Q: What does r2SCAN give for orthorhombic Y₅In₂Ga₂ [Cmce, orthorhombic]?
A: The worst-axis resistivity scaling figure of merit ρ_0 × λ is 42.7 ×10⁻¹⁶ Ω m².